{"formula": "In2GaAs2Sb(11-20) slab", "sg": "P3m1", "case": "8.6 Å film", "xc": "PET-OMat-S (machine-learned potential)", "γ_surf [J/m²]": 0.34}
{"formula": "PdNi(100) slab", "sg": "Pmmn", "case": "9.4 Å film", "xc": "PET-OMat-S (machine-learned potential)", "γ_surf [J/m²]": 1.78}
{"formula": "Ba2AgAuBi2(11-20) slab", "sg": "P-6m2", "case": "5.0 Å film", "xc": "SevenNet-0 (machine-learned potential)", "γ_surf [J/m²]": 0.39}
{"formula": "TiSi", "sg": "Cmmm", "case": "(100) surface, 10.8 Å film", "xc": "GGA-PBEsol", "γ_surf [J/m²]": 1.76}
{"formula": "HfNi2Si2(100) slab", "sg": "I4/mmm", "case": "5.6 Å film", "xc": "PET-OMAD-S (machine-learned potential)", "γ_surf [J/m²]": 2.28}
{"formula": "VZn3(111) slab", "sg": "Pm-3m", "case": "8.7 Å film", "xc": "LDA (VWN)", "remark": "doubtful: it includes the strain energy of another functional's geometry", "γ_surf [J/m²]": 2.12}
{"formula": "tetragonal lanthanum dicarbide(110) slab", "sg": "I4/mmm", "case": "11.0 Å film", "xc": "GGA-PBEsol", "γ_surf [J/m²]": 0.65}
{"formula": "TiTaGe2Si2(110) slab", "sg": "F222", "case": "4.2 Å film", "xc": "GGA-PBEsol", "γ_surf [J/m²]": 1.51}